r2SCAN+U shifted to the HSE06 gap run on MgNb₄VO₁₂ [P1, triclinic] finished: refractive index at 589 nm in a direction 37° from the a axis = 2.10, n(589 nm) at 35° from c = 2.26, refractive index at 589 nm in a direction 17° from the b axis = 2.68
r2SCAN+rVV10 run on Rb₂CuBr₃ [Pnma, orthorhombic] finished: electron density-of-states effective mass = 0.36 m_e, effective density of states for electrons at T = 300 K = 5.4e+18 cm^-3, energy of the next conduction band above the lowest one = 0.68 eV, hole effective mass = 6.3 m_e, hole density-of-states effective mass = 10 m_e, valence band effective density of states N_v at 300 K = 7.9e+20 cm^-3
r2SCAN+rVV10 run on PdN₂F₂ [C2/m, monoclinic] finished: average volume per atom = 15.8 Å^3/atom
r²SCAN run on Ca5Pt3 [I4/mcm] finished: number of electrons in occupied 5d states per Pt atom = 9.5, DOS-weighted average of E − E_F over occupied Pt 5d states = -2.92 eV
r2SCAN+rVV10 run on Ag₅PTe₂Se₄ [Amm2, orthorhombic] finished: imaginary dielectric function ε_2 (interband only) at 3 eV = 8.8, imaginary dielectric function ε_2 (interband only) at 5 eV = 8.1
r2SCAN+rVV10 run on SrLa3As4 [P2/c] finished: bulk resistivity times mean free path along the axis where the product is largest = 26.6 ×10⁻¹⁶ Ω m²
HSE run on MnVSe4 [C2/m] finished: calculated E_g = 0.00 eV
r2SCAN+rVV10 run on C₆H₁₂CoN₈O₈ [P1̄, triclinic] finished: mean Co Bader volume = 8.8 Å3, mean C Bader volume = 9.1 Å3, mean O Bader volume = 17.2 Å3, mean N Bader volume = 13.1 Å3, mean H Bader volume = 3.0 Å3
r2SCAN+rVV10 run on Cs2Rb2ZnAs2 [R-3m] finished: energy separation between the two highest valence bands = 0.28 eV
r²SCAN run on Ti10RhSb5 [I422] finished: rigidity modulus = 63.1 GPa, E = 163 GPa, Poisson's ratio ν = 0.29, density = 6.84 g/cc, bulk modulus = 132 GPa, A_U = 0.58
r²SCAN run on CaPdF₆ [P3̄1c, trigonal] finished: energy separation between the two highest valence bands = 0.04 eV
r2SCAN+rVV10 run on Tl₄Sm₃DyS₈ [R3̄m, rhombohedral] finished: ab-plane hole mass = 0.54 m_e, effective hole mass along the crystallographic c axis = 0.21 m_e
r2SCAN+rVV10 shifted to the HSE06 gap run on HgMnAl₄Se₈ [P4̄, tetragonal] finished: real part of the refractive index at 589 nm with the electric field perpendicular to c = 2.59, refractive index n in the crystallographic c direction at λ = 589 nm = 2.55
r²SCAN run on Sc₈Ni₂In [C2/m, monoclinic] finished: free-carrier plasma frequency = 1.81 eV, v_F,rms = 1.89 ×10⁵ m/s, interconnect figure of merit ρλ = 31.2 ×10⁻¹⁶ Ω m², min. plasma freq. = 0.88 eV, highest plasma frequency ω_p in any direction = 2.76 eV, product of bulk resistivity and mean free path (ρ_0λ) along the optimal axis = 14.6 ×10⁻¹⁶ Ω m²
r²SCAN run on Cs2LiAlAs2 [Ibam] finished: E_g (r2SCAN, no SOC) = 1.76 eV
r2SCAN shifted to the HSE06 gap run on YAuOSe [P4/nmm, tetragonal] finished: long-wavelength refractive index = 2.91, high-frequency dielectric constant = 8.49, optical constant n at 589 nm = 3.34, Δn (long-wavelength limit) = 0.132, birefringence (λ = 589 nm) = 0.320, direct absorption edge (α = 1 μm⁻¹) = 1.34 eV